DFT (r2SCAN) predicts that KCd2InSe2S2 in Fmm2, No. 42 has a hole effective mass (harmonic mean over directions) of 0.548 mₑ. In the lab, Sn (I41/amd) shows a highest zone-centre phonon of 132.5 cm⁻¹ (β-Sn, Γ5 mode, neutron scattering). DFT (r2SCAN) gives white tin (Sn) (remark: without LO-TO splitting) an ω_max(Γ) of 126 cm^-1. optB88-vdW predicts that In3AlBi4 in R3m has a cell volume per atom of 39 Å^3/atom. HSE06+D3(BJ) gives Sn2TiS2Se4 in P-3m1, No. 164 (+1.5% biaxial strain in the (0001) plane) a computed energy gap of 0.8 eV. MS1 predicts that aluminum bismuth oxide (AlBiO3) in C2/m, No. 12 (+2% biaxial strain in the (001) plane) has a strain energy of 4.524 meV atom⁻¹ and a mean in-plane stress (negative in compression) of 3.361 GPa. DFT (PBEsol) gives TaNb2Cr2Mo in Cmmm (-2.4% biaxial strain in the (010) plane) a lowest zone-center optical phonon frequency (negative if imaginary) of 79.07 cm^-1. HISS predicts that intermetallic V2Al3 in C2/m, No. 12 has a density of electronic states g(E) within roughly 0.2 eV on either side of the Fermi level of 0.206 states/eV per atom. SevenNet-0 (machine-learned potential) predicts that CdMg5S4Te2 in P3m1, No. 156 (remark: without LO-TO splitting) has an ω_max(Γ) of 348 cm^-1. DFT (PBEsol) predicts that ordered Lu2In0.5Ga0.5N3 in P2/m, No. 10 has a lowest zone-center optical phonon frequency (negative if imaginary) of 48.42 cm^-1. DFT (PBEsol) gives Ge3Si2C in P3m1, No. 156 (-0.5% biaxial strain in the (10-10) plane) (remark: without LO-TO splitting) an ω_max(Γ) of 745 cm^-1. DFT (LDA) gives intermetallic Ir2CoNi in C2/m, No. 12 (-0.75% uniaxial strain along [100]) a magnetic moment of 0.5 μB/atom. optB88-vdW gives LiAgZnBr4 in I-4 an isotropic shear modulus μ (Hill approximation) of 5.45 GPa, an E_VRH of 14.94 GPa, a C11 of 26.45 GPa, a C12 of 20.95 GPa, a C13 of 15.97 GPa and a C33 of 20.48 GPa.